Computed values

Compound	Symmetry	Case	Method	Remark	Result	lab value
Cu3Au-type TiIr3	-	-1% equibiaxial strain in (001)	TPSS	-	density of states within about 0.2 eV of the Fermi level 0.642 states/eV per atom; mean Fermi velocity 4.931 10⁵ m/s	-
BaAg2TiF8	No. 10	-0.75% equibiaxial strain in (100)	PBEsol	without LO-TO splitting	highest zone-center phonon frequency 576 cm⁻¹	-
FrBa2F5	No. 139	-	HSE06	-	lowest optical phonon at the zone centre (negative if imaginary) -51.48 cm⁻¹	-
SrCu3Si2	P6/mmm	on the lattice of SrPt3Si2	optB88-vdW	-	density of states within about 0.2 eV of the Fermi level 0.457 states/eV per atom	-
Ti2NbW3N6	No. 146	-	PBEsol	-	density of states within about 0.4 eV of the Fermi level 0.324 states/eV per atom; shear modulus (Hill average) 228.4 GPa; Young's modulus (Hill average) 565.1 GPa; elastic constant C11 573.8 GPa; elastic constant C12 250.4 GPa; elastic constant C13 188.4 GPa	-
GaAlN2	R3m	-	HSE06	-	volume 10.9 Å³ per atom	-
Zn4SeS2Te	No. 8	-	DD-RSH-CAM	-	calculated band gap 2.09 eV	-
cubic Th3P4-type Ti3N4	-	-	mBJ	-	calculated band gap 0.73 eV	Ti3N4 (phase not stated): optical gap = 0.93 eV